rev-vdW-DF2 gives the reaction CH3CH2OH* → CH3CH2O* + H* on Ru(0001) precovered with 1.3 hfac per nm² (1.59 nm² cell, hfac: hexafluoroacetylacetonate) (remark: this method missed its lab check on clean surfaces' barriers; the barrier may be too high, as the path starts above the reactants' lowest state; any barrier to entering the layer is left out) an energy of the transition state relative to the gas-phase reactant of -0.14 eV.